amorphous In-Ga-Zn-O (In:Ga:Zn = 2:1:1), nearest metal to an H on metal at interstitial H (charge -1) by LAK ΔSCF on r2SCAN geometries (remark: not checked against measurements; a learned potential made the glass; some sites aren't minima in HSE06; some sites include a lasting rearrangement of the glass; most sites probably have a lower form) => scatter (1σ) of the core-level In 3d binding-energy shift (over 14 sites where that is In) 0.24 eV
amorphous In-Ga-Zn-O (In:Ga:Zn = 5:1:6), nearest metal to an H on metal at an O vacancy holding one H (charge -1; with two electrons trapped on metals) by LAK ΔSCF on r2SCAN geometries (remark: not checked against measurements; a learned potential made the glass; most sites may ionize in a larger cell; some sites include a lasting rearrangement of the glass; most sites are probably less stable than at charge +1) => scatter (1σ) of the core-level In 3d binding-energy shift (over 8 sites where that is In) 0.25 eV
amorphous In-Ga-O with In:Ga = 1:5, metal with a share of the trapped electrons at an O vacancy holding one H (charge -1; with two electrons trapped on metals) by r2SCAN ΔSCF (remark: not checked against measurements; a learned potential made the glass; some sites may ionize in a larger cell; some sites include a lasting rearrangement of the glass; most sites are probably less stable than at charge +1) => scatter (1σ) of the core-level In 3d binding-energy shift (over 13 sites where that is In) 0.31 eV
amorphous In-Ga-Zn oxide (In:Ga:Zn = 1:3:2), metal with a share of the trapped electrons at an O vacancy holding one H (charge -1; with two electrons trapped on metals) by HSE06 ΔSCF on r2SCAN geometries (remark: not checked against measurements; a learned potential made the glass; some sites may ionize in a larger cell; some sites include a lasting rearrangement of the glass; most sites are probably less stable than at charge +1) => scatter (1σ) of the core-level In 3d binding-energy shift (over 13 sites where that is In) 0.31 eV, scatter (1σ) of the core-level Zn 2p binding-energy shift (over 11 sites where that is Zn) 0.47 eV
underdense amorphous InGaZnO₄ of density 5.24 g/cm³, metal atom (of those within 4 Å) whose 1s level changes most at interstitial H (charge +1) by HSE06 ΔSCF on r2SCAN geometries (remark: not checked against measurements; a learned potential made the glass; most sites include a lasting rearrangement of the glass) => scatter (1σ) of the core-level In 3d binding-energy shift (over 7 sites where that is In) 0.27 eV
amorphous In-Zn-O with In:Zn = 2:1, metal with a share of the trapped electrons at an O vacancy holding one H (charge -1; with two electrons trapped on metals) by HSE06 ΔSCF on r2SCAN geometries (remark: not checked against measurements; a learned potential made the glass; most sites may ionize in a larger cell; some sites aren't minima in HSE06; some sites include a lasting rearrangement of the glass; most sites are probably less stable than at charge +1) => scatter (1σ) of the core-level In 3d binding-energy shift (over 32 sites where that is In) 0.21 eV, scatter (1σ) of the core-level Zn 2p binding-energy shift (over 5 sites where that is Zn) 0.29 eV
amorphous In-Zn-O with In:Zn = 1:2, metal atom (of those within 4 Å) whose 1s level changes most at interstitial H (charge +1) by LAK ΔSCF on r2SCAN geometries (remark: not checked against measurements; a learned potential made the glass; some sites include a lasting rearrangement of the glass) => scatter (1σ) of the core-level In 3d binding-energy shift (over 6 sites where that is In) 0.18 eV
amorphous In-Zn oxide (In:Zn = 5:1), nearest metal to an H on metal at an O vacancy holding two H (charge +2) by HSE06 ΔSCF on r2SCAN geometries (remark: not checked against measurements; a learned potential made the glass; some sites include a lasting rearrangement of the glass) => scatter (1σ) of the core-level In 3d binding-energy shift (over 4 sites where that is In) 0.22 eV